Q: What does r2SCAN + spin-orbit coupling give for Br<sub>6</sub>CaIn<sub>2</sub>Sr (No. 146)?
A: The spin splitting ΔE<sub>VB</sub> is 6 meV, the conduction-band spin splitting is 31 meV and the conduction-band spin-splitting coefficient α is 0.25 eV Å.